First-principles data

r²SCAN gives HfPd₁₂Sn₃ [P4/mmm] an average Bader volume of Hf of 12.3 Å3, an average Bader volume of Pd of 16.4 Å3 and an average Bader volume of Sn of 15.6 Å3.
r²SCAN+U predicts that MgNiGe₂O₆ [C2/c] has a 2p orbital population per O atom (occupied states) of 5.1 and a centroid of the occupied O 2p PDOS (E_VBM = 0) of -2.89 eV.
r²SCAN predicts that Mg₃ZrIr₄ [P4/mmm] has a 11 component of the elastic stiffness tensor in Voigt notation of 300 GPa, a 12 component of the elastic stiffness tensor in Voigt notation of 92.8 GPa, a 13 component of the elastic stiffness tensor in Voigt notation of 128 GPa, a 33 component of the elastic stiffness tensor in Voigt notation of 264 GPa, a 44 component of the elastic stiffness tensor in Voigt notation of 102 GPa and a 66 component of the elastic stiffness tensor in Voigt notation of 70.4 GPa.
r²SCAN predicts that Sc₂Zr₄C₃S₃ [C2/c] has a 3d orbital population per Sc atom (occupied states) of 1.8, an occupied Sc 3d band centre relative to E_F of -3.12 eV, a 4d orbital population per Zr atom (occupied states) of 2.9, a 2p orbital population per C atom (occupied states) of 3.4, an occupied C 2p band centre relative to E_F of -2.94 eV and a 3p orbital population per S atom (occupied states) of 4.7.